{"compound": "BSCCO-2212 (BSCCO-2212)", "space_group": "Ccc2", "method": "r²SCAN+U+rVV10", "field gradient Vzz (Sr) [×10²¹ V/m²]": -2.17, "field gradient's asymmetry (Sr)": 0.52, "quadrupole coupling size (Sr) [MHz]": 16.0, "highest NQR line (Sr) [MHz]": 2.60, "field gradient Vzz (Ca) [×10²¹ V/m²]": -1.32, "field gradient's asymmetry (Ca)": 0.09}